DFT results

Calculations on Ta2WO6 [P42/mnm] with HSE06 yield a calculated band gap of 0.99 eV. With r²SCAN, we obtain for ZrRhPtGa [I-4m2, #119] a permittivity at 633 nm (ε1) of 12 and a permittivity at 633 nm (ε2) of 27. Calculations on YRh8P2 [C2/m, #12] with r²SCAN yield a permittivity at 633 nm (ε1) of -12 and a permittivity at 633 nm (ε2) of 28. Calculations on TlMgPuBr6 [P-31c] with r2SCAN+rVV10 yield a nearest neighbours (Mg–Br) of 2.68 Å, a nearest neighbours (Pu–Br) of 2.88 Å and a nearest neighbours (Tl–Br) of 3.26 Å. With HSE06, we obtain for magnesium hexafluoroantimonate [P-1, #2] a calculated least direct gap of 7.05 eV, a calculated band gap with spin-orbit coupling of 7.05 eV and a calculated least direct gap with spin-orbit coupling of 7.05 eV. Calculations on Fr2PaOCl5 [I4mm, #107] with r2SCAN+rVV10 shifted to the HSE06 gap yield a refractive index at 589 nm (across c) of 1.73 and a refractive index at 589 nm (along c) of 1.74. With r²SCAN, we obtain for VFe2Rh [P4/mmm] an interband ε2 (3 eV) of 24 and an interband ε2 (5 eV) of 7.5. Calculations on Rb3AgMg2Br9 [P-3m1] with r2SCAN+rVV10 yield an energy of formation of -1.52 eV per atom. Calculations on trineptunium octoxide [Cmmm, #65] with r2SCAN+U yield a nearest neighbours (Np–O) of 2.06 Å. With r2SCAN + SOC, we obtain for LiBaYTe3 [Cmcm, #63] a r2SCAN gap with the coupling of 1.02 eV. With r²SCAN, we obtain for VRe [Pm-3m] a calculated band gap with spin-orbit coupling of 0.00 eV. With r²SCAN, we obtain for TiV2Mo3B4 [Amm2, #38] a nearest neighbours (B–B) of 1.83 Å, a nearest neighbours (Mo–B) of 2.34 Å, a nearest neighbours (Ti–B) of 2.34 Å and a nearest neighbours (V–B) of 2.36 Å. Calculations on ordered Ba0.5Ca0.5Sn [Cmcm, #63] with r²SCAN (remark: metallic, and in good metals electrons carry most of the heat) yield a bulk over shear modulus of 1.52, a longitudinal sound speed of 3.61 km/s, a transverse sound speed of 2.14 km/s, a mean sound speed of 2.37 km/s, a Debye temperature of 217 K and a minimum lattice thermal conductivity of 0.42 W/(m K). With r²SCAN, we obtain for LaNi2Zn10 [Fmmm] a mean Bader basin volume (La) of 21.1 Å³, a mean Bader basin volume (Ni) of 13.3 Å³ and a mean Bader basin volume (Zn) of 14.8 Å³. With r²SCAN, we obtain for HfTa4Nb [P-3m1, #164] a permittivity at 633 nm (ε1) of -7.3 and a permittivity at 633 nm (ε2) of 5.9. Calculations on LiPbBrCl2 [Cmcm, #63] with r2SCAN+rVV10 yield a nearest neighbours (Li–Cl) of 2.46 Å, a nearest neighbours (Li–Br) of 2.84 Å and a nearest neighbours (Pb–Cl) of 2.91 Å. Calculations on Cr3AlC [Pm-3m, #221] with r²SCAN yield a states at the Fermi level of 0.39 per eV per atom. Calculations on NpCl2F [Cm, #8] with r2SCAN+rVV10 yield a nearest neighbours (Np–F) of 2.36 Å, a nearest neighbours (Cl–F) of 2.91 Å and a nearest neighbours (Np–Cl) of 2.91 Å. With r2SCAN+rVV10, we obtain for KTcCl3 [C2/c, #15] an electron mass (at 6° from the normal to the ab plane) of 7.5 m_e and an electron mass (along b) of 49 m_e. With r²SCAN, we obtain for Hf2TiPd4As4 [Pm, #6] a states at the Fermi level per eV per atom of its element (Hf 5d) of 0.17, a states at the Fermi level per eV per atom of its element (Ti 3d) of 0.40, a states at the Fermi level per eV per atom of its element (Pd 4d) of 0.074, a states at the Fermi level per eV per atom of its element (As 4s) of 0.005 and a states at the Fermi level per eV per atom of its element (As 4p) of 0.073. Calculations on potassium tetrasilicate [P-1, #2] with r²SCAN yield a mean electron mass of 0.55 electron masses. With r2SCAN+rVV10, we obtain for CsMgCd3As3 [Pmm2, #25] a mean electron mass of 0.16 electron masses. Calculations on YHgTl [P-3m1, #164] with r²SCAN yield a nearest neighbours (Hg–Hg) of 2.82 Å, a nearest neighbours (Tl–Tl) of 2.97 Å and a nearest neighbours (Y–Tl) of 3.18 Å. With r²SCAN, we obtain for YZrZn10 [Pmmm] a volume of 15.9 Å³ per atom. With r²SCAN, we obtain for RhPt2Ge3 [R-3c, #167] a field gradient Vzz (Rh) of -5.60 ×10²¹ V/m², a field gradient's asymmetry (Rh) of 0.00, a field gradient Vzz (Ge) of -4.11 ×10²¹ V/m², a field gradient's asymmetry (Ge) of 0.81, a quadrupole coupling size (Ge) of 19.5 MHz and a highest NQR line (Ge) of 3.06 MHz. Calculations on YbIrF7 [P21] with r2SCAN shifted to the HSE06 gap yield a calculated onset above band gap of 0.00 eV, an onset of direct absorption at 10 per μm of 2.19 eV, a direct absorption at 589 nm of 0.00 per μm and an efficiency of an ideal solar cell 0.5 μm thick by direct absorption of 16.8 %. Calculations on neptunium trioxide [I4/mcm, #140] with r²SCAN yield an energy of formation of -2.97 eV per atom. With r2SCAN+rVV10, we obtain for Cs2Li2NpTe4 [C2/m] a field gradient Vzz (Cs) of -4.50 ×10²¹ V/m², a field gradient's asymmetry (Cs) of 0.06, a quadrupole coupling size (Cs) of 0.373 MHz, a highest NQR line (Cs) of 0.080 MHz, a field gradient Vzz (Li) of -0.032 ×10²¹ V/m² and a field gradient's asymmetry (Li) of 0.63. Calculations on titanium monoxide [P-6m2, #187] with r2SCAN+U yield a states at the Fermi level per eV per atom of its element (Ti 3d) of 0.030 and a states at the Fermi level per eV per atom of its element (O 2p) of 0.00. With r2SCAN+rVV10, we obtain for CsLaCdSe3 [Cmcm] a field gradient Vzz (Cs) of 2.72 ×10²¹ V/m², a field gradient's asymmetry (Cs) of 0.34, a quadrupole coupling size (Cs) of 0.226 MHz, a highest NQR line (Cs) of 0.048 MHz, a field gradient Vzz (La) of 4.75 ×10²¹ V/m² and a field gradient's asymmetry (La) of 0.92. Calculations on CsYCoSe3 [Cmcm] with r2SCAN+rVV10 yield a nearest neighbours (Co–Se) of 2.41 Å, a nearest neighbours (Y–Se) of 2.84 Å and a nearest neighbours (Cs–Se) of 3.59 Å. With r²SCAN, we obtain for YRu2GaC [Cmcm, #63] an elastic constant (C44) of 45.4 GPa, an elastic constant (C55) of 79.6 GPa and an elastic constant (C66) of 54.1 GPa.